Calculated properties

HSE06 predicts that NaBa₂Sr₂B₃N₆ (space group Fmmm) has an E_form of -1.1 eV atom⁻¹.
PET-OMAD-S (machine-learned potential) gives Cu₂HgSnS₄ (space group I4̄2m) an E_form of -0.3 eV atom⁻¹.